First-principles data

With PBEsol ΔSCF on r²SCAN+rVV10 geometries, we obtain for a surface Zr atom (bonded to 6 O, and to N of the adsorbate; 1.4 Å below the adsorbate-free surface's top heavy atom) beside intact adsorbed Hf(NMe2)4 on hydroxylated (-111) surface of monoclinic ZrO2 with 4.5 bridging OH groups per nm² (adsorbate coverage of 0.75 per nm²) (remark: its lab check passed, but had no case like this; its calibration, in a metal, may not carry over; a bond of the surface opens; less sure for a transition metal in a compound) a core-level Zr 3d5/2 binding energy (from the vacuum level of the adsorbate-free surface, calibrated to one measured line) of 185.70 eV.